RPBE gives the (010) surface of Co2NiGa3 in P21/m a RPBE activation energy for H₂ dissociation from the gas phase of 0.21 eV, a RPBE energy barrier for H₂ dissociation from the molecularly adsorbed state of 0.11 eV, a RPBE E_ads(H₂, molecular) of -0.20 eV and a dissociative chemisorption energy of H₂ with fragments on neighbouring sites at the RPBE level of -0.22 eV. RPBE predicts that the (131) surface of LaNiGe2 in Cmcm has a RPBE activation energy for H₂ dissociation from the gas phase of 0.12 eV, a RPBE energy barrier for H₂ dissociation from the molecularly adsorbed state of 0.23 eV, a transition-state energy ETS for dissociative adsorption of H₂ with the RPBE functional of 0.12 eV, a RPBE E_ads(H₂, molecular) of -0.11 eV and a dissociative chemisorption energy of H₂ with fragments on neighbouring sites at the RPBE level of -0.02 eV.